DFT results

Compound; Space group; System; Method; Remark; Result
M'-YTaO4; P2/c; neutral Y-on-Ta antisite, 24-atom cell; RPBE; -; "net μ_spin per cell 2 μ_B; maximum spin magnetic moment on a single atom 0.487 μ_B"
rhombohedral aluminum oxide; R-3; neutral Al vacancy defect (site 3 of 3), 40-atom cell; TPSS; -; "net μ_spin per cell 3 μ_B; maximum spin magnetic moment on a single atom 0.517 μ_B"
trigonal K3Ta2NbO9; P-3m1; neutral Ta vacancy defect, 30-atom cell; PBE; doubtful; net μ_spin per cell 4.999 μ_B
tetragonal ordered W0.75Mo0.25O3; P4; neutral H interstitial, 32-atom cell; PBEsol; -; "net μ_spin per cell 0.999 μ_B; maximum spin magnetic moment on a single atom 0.351 μ_B"
In3Ga2AlN6; Cm; Hg substituting for Ga (site 1 of 2), 1 in 6; r2SCAN; -; "net μ_spin per cell 1 μ_B; maximum spin magnetic moment on a single atom 0.228 μ_B"
Mg3GaAlO6; R3m; N substituting for O (site 4 of 6), 1 in 24; PBE; -; "net μ_spin per cell 1 μ_B; maximum spin magnetic moment on a single atom 0.522 μ_B"
monoclinic HfSi5N8; Pm; substitutional Ga on the Si site (site 5 of 5), 1 in 15; PBE; doubtful: the moment doesn't fit the electron count, so bands are partly filled on this k-mesh; "net μ_spin per cell 0.704 μ_B; maximum spin magnetic moment on a single atom 0.144 μ_B"
monoclinic InGaAl4N6; Cm; neutral Al vacancy defect (site 2 of 4), 36-atom cell; PBEsol; -; "net μ_spin per cell 2.993 μ_B; maximum spin magnetic moment on a single atom 0.432 μ_B"